First-principles data

bare Ru(0001), surface Ru atom (bonded to 9 Ru, and to 2 C of the adsorbate; level with the adsorbate-free surface's top heavy atom) beside intact adsorbed benzotriazole, coverage 0.99 per nm²
functional: r²SCAN ΔSCF on r²SCAN+rVV10 geometries
remark: its lab check passed, but had no case like this
core-level Ru 3d5/2 binding energy (from the Fermi level, calibrated to one measured line): 279.67 eV
core-level Ru 3d5/2 binding-energy shift (relative to the substrate's own line): -0.33 eV
initial-state part of the Ru 3d5/2 shift (relative to the substrate's own line): -0.35 eV
final-state (screening) part of the Ru 3d5/2 shift (relative to the substrate's own line): 0.02 eV